Task: estimate the r2SCAN+rVV10 result for HMDS adsorption on bare Al(111) (molecular adsorbate, areal density 0.91 nm⁻²).
Answer: closest nonbonded contact between adsorbate H and surface Al 3.00 angstrom